Simulation summary

monoclinic BiLaBaCl8 (C2); HSE06@PBE; calculated band gap 4.48 eV
Hf3TaTi2N6 (C2/m), -1.5% biaxial strain in the (001) plane; r²SCAN; longest distance from Hf to its first shell of neighbours 2.217 Å; strain normal to the (001) plane 1.035 %
orthorhombic Ta2CrCN2 (Imm2); GGA-PBEsol; volume 10.1 Å³/atom
L12 Cu3Au (Pm-3m); r²SCAN; density of states within about 0.2 eV of the Fermi level 0.282 states/eV per atom; mean Fermi velocity 9.080 10⁵ m/s
monoclinic InAsOF5 (C2/m); GGA-PBE; calculated smallest direct gap 1.573 eV
monoclinic Al8Te2Se3S3 (Cm), biaxial ε∥ = -1.5%, (100) plane; r2SCAN+D3(BJ); volume 24.8 Å³/atom
orthorhombic TiMgH3 (Cmcm); r²SCAN; density of states within about 0.2 eV of the Fermi level 0.308 states/eV per atom
tetragonal Ba3Ge2 (P4_32_12); GGA-PBEsol; density 5.566 g/cm³; mean distance to the nearest neighbour 3.058 Å; lattice constant a 6.249 Å; lattice constant c 17.03 Å; mean distance from the Ge site to its first shell of neighbours 2.595 Å